Calculated properties

- otherwise clean Si(001)-(2×1) surface, reaction GeH3* → GeH2* + H* (decomposition of an adsorbed fragment; the group's H moves to a surface Si atom that is three or more bonds from its site, and its Ge atom bonds to a surface Si atom that is two bonds from its site) at the two atoms of one dimer (Si-GeH3 and Si-H), 2.36 nm² supercell: transition-state theory on r2SCAN+rVV10 (remark: this method missed its lab check on barriers; a lower path may exist; its electronic state is in doubt; the path was followed in a higher electronic state) log10 of the rate constant of crossing the barrier in s⁻¹ (400 °C) 7.7, log10 of the rate constant of crossing the barrier in s⁻¹ (600 °C) 8.8, log10 of the rate constant of crossing the barrier in s⁻¹ (800 °C) 9.6, log10 of the rate constant of crossing the barrier in s⁻¹ (1000 °C) 10.1
- a-InGaZnO₄ with 6.9 OH/nm², reaction O-H* + ZnEt2 → O-ZnEt* + C2H6 (first ligand exchange), 1.16 nm² supercell: rev-vdW-DF2//r2SCAN+rVV10 (remark: not checked against measurements; one patch of a glass that a learned potential made) adsorption energy before reaction (negative if bound) -0.93 eV, reaction energy (from the separated reactants to the separated products) -1.34 eV, reaction energy (from the separated reactants to the separated products, at the best site found) -1.53 eV, reaction energy (from the separated reactants to the adsorbed products, before desorption) -1.63 eV, desorption energy of the gaseous product 0.28 eV
- m-HfO₂(001) on a-SiO₂, Si atom (bonded to 4 O at 1.59 to 1.66 Å; 1.5 Å from the defect's centre; 1.0 Å into the amorphous SiO2 from the interface) at an O vacancy (charge +2; 0.2 Å into the monoclinic HfO2 from the interface) in a stack: HSE06 (remark: one small model of the interface; includes a wider rearrangement of the stack; atoms move off their sites; the defect has rebonded away from its first site; not converged with the cell's size) intrinsic-atomic-orbital (IAO) charge of Si (ground state) 1.78 e
- N₂(ads) on β-Mo₂N(001) (Mo/N-term.): detailed balance with unit sticking on optB88-vdW//rev-vdW-DF2 (remark: the same calculation in rev-vdW-DF2 missed its lab check on binding energies) log10 of the desorption rate constant in s⁻¹ (200 °C) 2.6, log10 of the desorption rate constant in s⁻¹ (300 °C) 5.0, log10 of the desorption rate constant in s⁻¹ (400 °C) 6.8
- Cl-modified Cu(100) (1.0 Cl nm⁻² added to the bare surface), recoil ejection of Cl from the surface, Cl recoil perpendicular to and away from the surface, outermost site, 4 Cl–Cu surface bonds, cell area 1.01 nm², 0 K: r2SCAN molecular dynamics (remark: this method missed its lab check on differences between elements' cohesive energies; the fragment may still share charge with the slab where its flight was stopped; from the kinematics of one elastic head-on hit from behind, so not a sputtering threshold) minimum He ion energy to give the threshold recoil 10.1 eV, minimum Ne ion energy to give the threshold recoil 3.97 eV, minimum Ar ion energy to give the threshold recoil 3.69 eV, minimum Kr ion energy to give the threshold recoil 4.40 eV, minimum Xe ion energy to give the threshold recoil 5.49 eV, minimum electron energy to give the threshold recoil 56.3 keV
- 1L-MoS₂ after adsorption of 2.9 F/nm², reaction F(g) → F(surface), 1.40 nm² supercell: r2SCAN+rVV10 (remark: not checked against measurements; a rebuilt layer, which a real surface needn't reach; its electronic state is in doubt) mean reaction energy (from zero up to this coverage) -2.22 eV
- one F atom on free-standing monolayer h-BN with a divacancy: rev-vdW-DF2 on r2SCAN+rVV10 geometries (remark: barely checked against measurements) binding energy (at its deepest site, against the free atom, positive if bound) 6.38 eV, energy relative to ½ F2 (at its deepest site) -5.21 eV, energy relative to an adatom on the pristine sheet (at its deepest site) -4.30 eV
- non-crystalline In–Ga–Zn oxide with [In]:[Ga]:[Zn] = 1:2:1, Zn atom (neighbours O at 1.84, 1.88 and 1.90 Å; nearest metal Zn at 3.02 Å; 2.11 Å from the defect) at an O vacancy (charge +2; the missing O was bonded to 2 Ga and 1 Zn; nearest metals Zn at 2.1 Å, Ga at 2.7 Å, Ga at 2.9 Å, Ga at 3.3 Å and Ga at 3.3 Å): LAK on r2SCAN geometries (remark: such values missed their lab check; a learned potential made the glass; includes a lasting rearrangement of the glass) quadrupole coupling C_Q of ⁶⁷Zn 56.9 MHz, field-gradient asymmetry η 0.24
- gaseous OsO3, name: osmium trioxide: binary-encounter-Bethe (BEB) theory on Hartree-Fock orbitals with an ωB97M-V threshold (remark: not checked against measurements; Hartree-Fock's electronic state may differ from DFT's) total electron-impact ionization cross section at 100 eV 7.46 Å², total electron-impact ionization cross section at 200 eV 6.57 Å², total electron-impact ionization cross section at 500 eV 4.20 Å², total electron-impact ionization cross section at 1000 eV 2.64 Å²
- Os (hcp) bicrystal with a (303̄1) symmetric tilt boundary, rotation axis [12̄10]: r2SCAN (remark: not checked against measurements) work of separation 5.54 J/m²
- rutile-phase TiO₂ containing 1 Mg in place of Ti and 1 vacant O site per 8 formula units, (101) film strained to lattice-match IrO₂, minimum-energy configuration among those sampled, P1 space group, ideal rutile coordinate system: PBEsol on r2SCAN+rVV10 geometries (remark: this method missed its lab check; for one orientation of the dopants) optical permittivity along a 6.23, optical permittivity along b 6.04, optical permittivity along c 6.87
- gaseous IrCp(vtms)(CO), vtms: vinyltrimethylsilane: PBE0-D3(BJ) shortest Ir-C distance (centre to ligand) 1.818 Å, longest Ir-C distance (centre to ligand) 2.301 Å, intrinsic atomic orbital charge on the central Ir 0.76 e, Bader charge on the central Ir 0.58 e